{"formula": "clean silicon (111) surface with a 2×2 array of adatoms", "case": "reaction Ge2H6(g) → GeH3* + GeH3* (dissociative adsorption; GeH3 goes to the Si rest atom and GeH3 to the Si adatom) at an adatom and the nearest rest atom (bare Si and bare Si), 1.54 nm² cell", "xc": "transition-state theory on HSE06-D3(BJ)//r2SCAN+rVV10", "remark": "r2SCAN+rVV10 missed its lab check on barriers", "log10 of the rate constant of crossing the barrier in s⁻¹ (from the adsorbed state, 800 °C)": 9.5, "log10 of the rate constant of crossing the barrier in s⁻¹ (from the adsorbed state, 1000 °C)": 9.9}
{"formula": "H/Si(001)-(2×1)", "case": "reaction H* + H* → H2(g) (recombinative desorption) at neighbouring atoms of two dimers in one row (Si-H and Ge-H), 2.36 nm² cell", "xc": "transition-state theory on r2SCAN+rVV10", "remark": "this method missed its lab check on barriers", "log10 of the rate constant of crossing the barrier in s⁻¹ (400 °C)": -0.7, "log10 of the rate constant of crossing the barrier in s⁻¹ (600 °C)": 2.8, "log10 of the rate constant of crossing the barrier in s⁻¹ (800 °C)": 4.9, "log10 of the rate constant of crossing the barrier in s⁻¹ (1000 °C)": 6.4}
{"formula": "amorphous SiO2 surface bearing 4.1 OH groups per nm²", "case": "reaction O-H* + SiCl4 → O-SiCl3* + HCl (first ligand exchange), 1.45 nm² cell", "xc": "transition-state theory on HSE06-D3(BJ)//r2SCAN+rVV10", "remark": "r2SCAN+rVV10 missed its lab check on barriers; one patch of a glass that a learned potential made", "log10 of the rate constant of crossing the barrier in s⁻¹ (from the adsorbed state, 300 °C)": 0.0, "log10 of the rate constant of crossing the barrier in s⁻¹ (from the adsorbed state, 400 °C)": 1.6}
{"formula": "otherwise H-covered Ge (001)-2×1 surface with −3.0% in-plane lattice strain", "case": "reaction Cl* + H* → HCl(g) (recombinative desorption) at neighbouring atoms of two dimers in one row (Ge-Cl and Ge-H), 2.41 nm² cell", "xc": "transition-state theory on rev-vdW-DF2//r2SCAN+rVV10", "remark": "r2SCAN+rVV10 missed its lab check on barriers; a lower path may exist; the products lie above the transition state; the saddle may be that of another motion", "log10 of the rate constant of crossing the barrier in s⁻¹ (300 °C)": 0.2, "log10 of the rate constant of crossing the barrier in s⁻¹ (400 °C)": 2.3, "log10 of the rate constant of crossing the barrier in s⁻¹ (500 °C)": 3.9}